DFT results

compound, space group, system, functional, remark, bulk modulus B0 [GPa]
TiTaV₂Ge₂, #99, -, PET-OMat-S (machine-learned potential), -, 169
Zr₃Ta₃AlIr, #146, "superlattice, 1/1 stacking", MACE-MPA-0 (machine-learned potential), -, 151
Cs3CuAgI, Pmma, 2 + 2 superlattice, MACE-MPA-0 (machine-learned potential), -, 9
Zr₂Mn₂GaGeC₂, #187, "superlattice, 1/1 stacking", PET-OMat-S (machine-learned potential), -, 135
Ag₂ScAlO₄, #10, "superlattice, 1/1 stacking", DFT (PBEsol), -, 151
bismuth selenoiodide, #186, -, rev-vdW-DF2, -, 22
V2Cu2AlIn, P4mm, 1 + 1 superlattice, PET-OMat-S (machine-learned potential), -, 126
Cr2Ru5Rh5, Pmma, 2 + 2 superlattice, SevenNet-0 (machine-learned potential), doubtful: it relaxed to a cell whose proportions differ from the given one's by over 8%, 159
TaCoNiAl, R-3m, 2 + 2 superlattice, EAM (force field), -, 132
Ti₂Si, #129, -, DFT (PBEsol), -, 140
LaBr2I, P21/m, -, MACE-MPA-0 (machine-learned potential), -, 20
HfBiSb, P4/nmm, 1 + 1 superlattice, HSE06 hybrid DFT, -, 86